CCSD(T)//ωB97X-D3(BJ) gives the metathesis reaction WCl<sub>6</sub>(g) + SiH<sub>3</sub>N(CH<sub>3</sub>)<sub>2</sub>(g) → W(N(CH<sub>3</sub>)<sub>2</sub>)Cl<sub>5</sub>(g) + SiH<sub>3</sub>Cl(g) (remark: not checked against measurements) a 298 K reaction enthalpy of -97.3 kJ mol⁻¹.

r²SCAN-D4//ωB97X-D3(BJ) gives an intermediate minimum on the potential energy surface for the gas-phase oxidative addition RhCl(PF₃) + SiH₄ → RhH(SiH₃)Cl(PF₃) (triplet electronic state, with both the bonds the reaction breaks and those it forms) (remark: not checked against measurements) a H − H(separated reactants) at 298 K of -86.5 kJ mol⁻¹.

r²SCAN+rVV10 gives Y-doped wurtzite Al<sub>0.67</sub>Sc<sub>0.33</sub>N with Y on 16.7% of cation sites (single-domain (0001) epitaxial film, -2% biaxial strain, alloy modeled by one Al<sub>24</sub>Sc<sub>16</sub>Y<sub>8</sub>N<sub>48</sub> SQS) (remark: this method missed its lab check) an effective piezoelectric coefficient d<sub>33</sub>,f of a clamped film along the film normal of 11.65 pm/V.

ωB97M-V//ωB97X-D3(BJ) gives the gas-phase dissociative electron attachment e⁻ + AlCl2(hfac) → AlCl2 + hfac⁻ (hfac: hexafluoroacetylacetonato) (remark: not checked against measurements) a thermodynamic threshold energy at 0 K of 1.95 eV.

r2SCAN meta-GGA predicts that a substitutional Ir impurity at the In site in InP (μ<sub>tot</sub>(q = +2) = 0 μB, μ<sub>tot</sub>(q = +1) = 1 μB) (remark: such values missed their lab check) has a PL band width W(0 K) for electron capture by the +2 state of 0.13 eV.

optB88-vdW//rev-vdW-DF2 predicts that SiH<sub>3</sub> adlayer on the Si-terminated MoSi<sub>2</sub>(112) surface (tetragonal phase) (lateral cell area: 1.24 nm²) (remark: not checked against measurements) has a ΔE<sub>f</sub> per adsorbate at 7.3 nm^-2 vs. SiH<sub>4</sub>(g) and H<sub>2</sub>(g), mean of -0.41 eV and a ΔE<sub>f</sub> per adsorbate at 9.7 nm^-2 vs. SiH<sub>4</sub>(g) and H<sub>2</sub>(g), mean of -0.12 eV.

r²SCAN+rVV10 predicts that the reaction SiCl2(g) + CH3* → CH2(SiHCl2)* (insertion in a surface bond) at a surface Si atom at a step's edge on H-precovered 4H-SiC(000-1) surface with bilayer steps, bare only where the reaction needs open sites (with an H-terminated Si neighbour, 2.62 nm² supercell) has a d(Si–C) at the TS (bond formed) of 2.19 Å, a d(Si–H) at the TS (bond formed) of 1.50 Å, a TS bond length of the C–H bond that is cleaved of 1.62 Å and a lower bound on ν<sub>imag</sub> at the transition state of 1310 cm^-1.

DFT-LDA gives a 180°-twisted PtS<sub>2</sub> bilayer shifted halfway from AbC AcB to AbC BaC stacking (site letters run upward, cations lowercase and anions uppercase, external field D/ε0 measured along the upward surface normal, nuclei fixed) (remark: not checked against measurements) a relative stacking energy in a -2 V/nm applied field (AbC AcB set to zero) of 28.30 meV per unit cell, a relative stacking energy in a -1 V/nm applied field (AbC AcB set to zero) of 29.20 meV per unit cell, a relative stacking energy in a -0.4 V/nm applied field (AbC AcB set to zero) of 29.72 meV per unit cell, a relative stacking energy in a 0 V/nm applied field (AbC AcB set to zero) of 30.05 meV per unit cell, a relative stacking energy in a 0.4 V/nm applied field (AbC AcB set to zero) of 30.38 meV per unit cell and a relative stacking energy in a 1 V/nm applied field (AbC AcB set to zero) of 30.86 meV per unit cell.

r²SCAN+rVV10 predicts that one H2 molecule on free-standing monolayer 1H-WS2 with one S vacancy in the upper face (dissociated and chemisorbed) (remark: one such state, which may not be the lowest) has a height of its centre of mass above the sheet's mid-plane of 1.18 Å, an in-plane separation between the molecular center of mass (COM) and the center of the defect of 0.01 Å, a Bader charge of the molecule's atoms together of -0.61 e, a minimum molecule–sheet distance d(H_mol–W_sheet) of 1.68 Å, a H-H distance between the molecule's formerly bonded atoms of 1.752 Å and a maximum displacement d<sub>max</sub> of any atom in the sheet of 0.17 Å.

r²SCAN molecular dynamics predicts that one impact of a neutral 14.3 eV Xe atom on bare Pt(111) (incident at 45° from the normal, on a line that passes 1.71 Å from Pt at the top and 0.47 Å from Pt at the top, slab at 0 K) (remark: one trajectory, not a mean) has a maximum penetration depth of Xe below the topmost surface atom (negative if above it) of -1.65 Å, a closest-approach distance r<sub>min</sub> of the projectile to any platinum atom of 2.10 Å and a maximum Pt recoil energy in the slab of 2.68 eV.

r²SCAN+rVV10 gives a Mo atom (in ClMoO2; bonded to 2 O and Cl, and to 2 N and Ga of the surface) of the adsorbed product of the step MoO2Cl2 → MoO2Cl* + Cl* on bare GaN(10-10) (coverage 1.01 per nm²) (remark: the product may have lower forms) a height above the topmost non-hydrogen atom of the adsorbate-free surface of 1.4 Å.

r²SCAN-D4//ωB97X-D3(BJ) predicts that the gas-phase dissociative ionization e⁻ + SiMe2(OSiMe3)2 → SiMe2(OSiMe3) + OSiMe3⁺ (rearranged) + 2 e⁻ (parent molecule: octamethyltrisiloxane) (remark: not checked against measurements) has a thermodynamic threshold energy at 0 K of 11.87 eV.